Y-Sc-Rh-Pt compound YScRhPt (P4mm); PET-OMAD-S (machine-learned potential); ΔHf: -1.0 eV per atom